Calculated properties

According to r2SCAN, the (100) surface of Cu2InAlTe4 (I-4) (6.1 Å film) has a calculated smallest valence-to-conduction band gap at the same k-point of 1.015 eV.